First-principles data

1. α-Ti in P63/mmc, No. 194, +3% shear strain between [11-20] and [1-100]: PBEsol (remark: doubtful: differences from other cells or methods may come from unequal k-meshes, smearings or other settings; without LO-TO splitting) top optical phonon 191 cm⁻¹
2. MgZnCd5Te7 in Cm, at 4 GPa: HSE12 computed smallest direct gap 2.383 eV
3. AlNbO4 in Cmmm, No. 65: r²SCAN+SOC computed band gap 1.86 eV
4. TlAlMo2O8 in P-3m1: LC-ωPBE volume 16.8 Å³ per atom
5. SiS2 in P3221, No. 154: LDA static permittivity 9.7
6. CsCuC2 in P42/mmc, No. 131: PBEsol volume 27.2 Å³ per atom
7. Sr2MgPbTe4 in P2/m, No. 10: HISS+SOC computed smallest direct gap 2.311 eV
8. SrPdAg4 in P-6m2: r²SCAN resistivity times mean free path, ρλ (along c) 12.69 10⁻¹⁶ Ω m²
9. CuAlI4 in I-4, No. 82: PBEsol highest zone-centre vibration of the computed cell 338.4 cm⁻¹
10. KSiH3 in P21/m, No. 11, on the lattice of RbSiH3: PBEsol computed smallest direct gap 2.191 eV
11. YScO3 in R3c, No. 161: evGW0@PBEsol computed band gap 6.74 eV [expt.: YScO3 (amorphous): band gap 6.0 eV (film)]
12. CsCl-type CoSi in Pm-3m, No. 221: HSE06 density of states within about 0.2 eV of the Fermi level 0.100 states/eV per atom, spin polarisation near the Fermi level 48.16 %, largest spin moment on one atom 1.078 μB